Simulation summary

Q: What does MACE-MPA-0 (machine-learned potential) give for tetragonal Ba2Cs2PAs (P4mm, tetragonal)?
A: The bulk modulus is 13 GPa.

Task: estimate the RPA@r2SCAN result for orthorhombic Cr2C (Pnnm, orthorhombic).
Answer: formation energy -0.13 eV per atom